| crystal | space group | system | method | remark | result |
|---|---|---|---|---|---|
| amorphous SiO2 with 4.1 OH per nm² | - | reaction O-H* + O-Cu(hfac)* → (O)2Cu* + Hhfac (later ligand exchange; following O-H* + Cu(hfac)2 → O-Cu(hfac)* + Hhfac; the grafted Cu is bonded to one O and one OH of the surface), 1.45 nm² cell | HSE06-D3(BJ)//r2SCAN+rVV10 | not checked against measurements; may be largely strain; one patch of a glass that a learned potential made | E_rxn to fully separated products 1.79 eV; ΔE(ads. products), pre-desorption reaction energy 1.02 eV; energy cost of desorbing the gaseous product from the surface 0.77 eV |
| hydroxylated α-Al2O3(0001) slab carrying 15.3 bridging OH groups per square nanometer of surface | - | O atom (in a molecule with no bond to the surface; bonded to C; one of 6 alike) of intact adsorbed dicobalt hexacarbonyl tert-butylacetylene, adsorbed at a surface density of 0.73 × 10¹⁴ per cm² | r2SCAN+rVV10 | - | d(O–C) 1.14 Å; height above the topmost non-hydrogen atom of the adsorbate-free surface 2.9 Å |
| clean (110) surface of In0.5Ga0.5As | - | etch step (*As)2(*Br)2InBr → the surface without it + InBr3(g) (InBr3 leaving; once the site has reacted with 3 Br2), cell area 1.46 nm² | ωB97M-V//r2SCAN+rVV10 | not checked against measurements; the alloy is an ordered stand-in; the products lie above the transition state; the saddle covers only part of the step | activation energy Ea 1.06 eV; overall activation energy with desorption included, taken as the largest climb from any state to a later one 1.46 eV |
| pristine molybdenum (110) substrate | - | surface Mo atom (bonded to 10 Mo, and to O of the adsorbate; 0.2 Å above the adsorbate-free surface's top heavy atom; one of 2 alike) beside intact adsorbed Ti(OMe)4, adsorbed at a surface density of 0.89 × 10¹⁴ per cm² | r2SCAN+rVV10 | - | shortest Mo-Mo bond distance 2.74 Å; largest bonded Mo–Mo distance 3.19 Å; substrate–adsorbate bond distance d(Mo–O) 2.14 Å |
| gas-phase dissociative ionization e⁻ + WCp(NO) → W(NO) + Cp⁺ + 2 e⁻ | - | - | CCSD(T)//ωB97X-D3(BJ) | not checked against measurements; some of this molecule's thresholds have a large triples correction; a ground state's spin is unsure | 0 K thermochemical limit for the reaction 12.72 eV |
| zinc-blende GaAs | F-43m | Te on As's site next to a vacancy of As, net spin 0 μB at charge +2 and 1 μB at charge +1 | r2SCAN + one-dimensional multiphonon theory with HSE06 coupling | one charge is never the lowest (negative U); one vibration describes it poorly; such values missed their lab check badly, and real capture can be far faster | direct multiphonon-emission cross section for valence-band hole capture at 300 K, q = +1 3.3e-15 cm² |
| fcc Rh Σ11 (113)[1-10] symmetric tilt grain boundary containing Cr solute | - | 1 solute atom per 0.84 nm² | r2SCAN meta-GGA | only its sign was checked against measurements | free-surface minus interface segregation energy per solute atom (Rice-Wang, negative = embrittling), with the solute at its as-cleaved surface site 0.07 eV; segregation-induced change in ideal work of fracture per unit area, solute staying at its as-cleaved site 0.01 J/m2 |
| Mn_6 on hydroxylated monoclinic HfO2(-111), terminal OH density 2.3 nm⁻², bridging OH density 2.3 nm⁻² | - | putative global minimum, unreacted with the surface | DFT (PBEsol) | the same calculation in r2SCAN+rVV10 missed its lab check; rests on an intact structure that is metastable against reacting with the surface | energy released per atom when isolated adatoms aggregate into the cluster (positive if exothermic) 1.10 eV; binding energy per atom relative to free atoms (positive = bound) 2.47 eV |
| cubic BN (F-43m) with Cd on 1.56% of the B sites (1.3×10²¹ cm⁻³) | - | periodic array of neutral dopants, at the undoped r2SCAN lattice, no spin-orbit coupling | HSE06 on r2SCAN geometries | not checked against measurements; the valence band edge is ill-defined | change in energy with doping of the lowest level split from the top of the valence band, for majority spin -0.253 eV; spectral weight (SW) of the lowest-energy majority-spin level arising from VBM splitting 64 %; doping-induced valence-band-edge shift ΔEv for the second-lowest split component (majority spin) 0.455 eV; majority-spin spectral weight of the second-lowest level of the split valence band edge 31 % |
| clean TiN(100) after replacing N with 2 O at 5.6 nm⁻² | - | recoil ejection of Ti from the surface, kick along the outward normal to the Ti atom, which has 1 Ti-N and 4 Ti-O bonds to the surface and is outermost, 0.71 nm² cell at 0 K | r2SCAN+rVV10 on r2SCAN geometries | not checked against measurements; the free atom's calculated spin isn't the real one's | frozen-geometry removal energy E_rem of neutral Ti 15.57 eV |
| beta-Si3N4 | P63/m | C on Si's site next to Ge on Si's site, net spin 0 μB at charge -2 and 1 μB at charge -3, in a metastable form at charge -2 | HISS | one charge is never the lowest (negative U); one vibration describes it poorly; such values missed their lab check | dimensionless Huang–Rhys coupling constant S for the defect relaxing in charge state -2 from its charge -3 geometry 28; effective phonon energy at charge -2, -2/-3 configuration coordinate 62 meV; effective phonon energy at charge -3, -2/-3 configuration coordinate 55 meV; emission linewidth at 0 K for hole capture by the -3 charge state 0.41 eV |
| conversion of the adsorbates Al(CH3CH(CH2)CH3)3Cl and RuCl3 into the adsorbates Al(CH3CH(CH2)CH3)2Cl and Ru(CH3CH(CH2)CH3)Cl3 on RuAl(110) terminated by a mixed Al–Ru layer | - | - | r2SCAN+rVV10//rev-vdW-DF2 | this method puts whole depositions too far uphill; the slab's lower magnetic state isn't used | reaction energy for separately adsorbed reactants and products -2.02 eV |